- KInGe2O6 in C2/c, (001) surface, 10.9 Å film: HSE electron affinity 3.86 eV
- Ca2Hf3O8 in C2/m, (100) facet, t_film = 5.2 Å: r²SCAN (remark: doubtful: two programs disagree under PBEsol) electron affinity 0.48 eV
- RbSnInCl6 in P312, (11-20) facet, t_film = 3.5 Å: HISS electron affinity 3.55 eV
- BaSn2Te3 in P-3m1, (10-10) facet, t_film = 15.9 Å: HSE electron affinity 3.69 eV
- NaLuSe2 in R-3m, (11-20) facet, t_film = 6.0 Å: sX-LDA electron affinity 3.15 eV
- Y2GeCl2, 2D form: vdW-DF3-opt1 electron affinity 4.36 eV
- Cs2Al2P2S in C2/m, (110) facet, t_film = 11.2 Å: GGA-PBEsol electron affinity 1.34 eV
- Si2Se, S_{Se} center in a sheet, on 1 of 16 sublattice sites: r2SCAN+rVV10 electron affinity 4.66 eV
- KCl3 in P-1, (001) facet, t_film = 7.6 Å: r²SCAN electron affinity 4.29 eV
- Fr2RbSb in P63/mmc, (0001) facet, t_film = 6.0 Å: r2SCAN+D3(BJ) electron affinity 1.42 eV
- BaO in P63/mmc, (10-10) facet, t_film = 7.8 Å: vdW-DF2 electron affinity 2.04 eV [expt.: BaO (Fm-3m): electron affinity 1 eV]
- UNI in P4/nmm, 2D form, thickness 1 layer: HSE06+D3(BJ) (remark: doubtful) electron affinity 3.79 eV
- BSe in R3m, 2D form, 4L: HISS electron affinity 2.72 eV
- SrHN in Cmcm, (001) facet, t_film = 10.8 Å: optB88-vdW electron affinity 1.66 eV
- Cd4HgSSe4 in Imm2, (100) facet, t_film = 4.3 Å: HSE electron affinity 3.77 eV
- SrScCuTe3 in Cmcm, (110) facet, t_film = 8.0 Å: HSE electron affinity 3.20 eV
- Rb2MgHF3 in Immm, (100) facet, t_film = 8.1 Å: MS0 electron affinity 0.53 eV
- Cd2ZnS3 in P63mc, (10-10) facet, t_film = 6.9 Å: GGA-PBEsol electron affinity 4.20 eV
- KLuO2 in P63/mmc, (11-20) facet, t_film = 6.7 Å: HISS+SOC electron affinity 0.76 eV
- MnGa2O4 in C2/m, (110) facet, t_film = 11.5 Å: LDA (remark: not the ground state) electron affinity 4.47 eV
- HgGeSe in P3m1, (11-20) facet, t_film = 9.8 Å: MS0 electron affinity 3.89 eV
- Cd4ZnS4Te in Imm2, (100) facet, t_film = 8.3 Å: r2SCAN+rVV10 electron affinity 4.04 eV
- Cu2O in P43212, (101) facet, t_film = 10.5 Å: r2SCAN+D3(BJ)-ATM (remark: doubtful: the cells may differ in a second way, such as a distortion that only some of them made, so their differences needn't come from the stated change) electron affinity 4.60 eV [expt.: Cu2O (cuprite, Pn-3m): electron affinity 3.1 eV (300 K, approximate value)]
- LiBaBi in P4/nmm, (100) surface, 14.9 Å film: r²SCAN electron affinity 1.84 eV
- LaBrI2, 2D form: r2SCAN+rVV10 electron affinity 3.64 eV
- KH2NiPO5 in Pmn21, (100) facet, t_film = 11.0 Å: HISS electron affinity 1.83 eV
- V2CdBr6 in C2/m, 2D form, 2L: HSE06+D3 (remark: not the ground state) electron affinity 3.14 eV
- MgCdSSe in Pmc21, (010) facet, t_film = 7.2 Å: PBEsol+D3 electron affinity 3.93 eV
- Sr2Fe2OSe2F2 in I4/mmm, (100) facet, t_film = 4.0 Å: HSEsol electron affinity 3.38 eV
- TaTi2O6 in P-31m, (11-20) facet, t_film = 7.4 Å: HSE (remark: doubtful) electron affinity 4.24 eV
- ScIn3GaN5 in R3m, (11-20) facet, t_film = 5.2 Å: r2SCAN+rVV10 electron affinity 4.05 eV
- CeCuOTe in P4/nmm, (100) facet, t_film = 4.0 Å: HSE (remark: doubtful) electron affinity 2.47 eV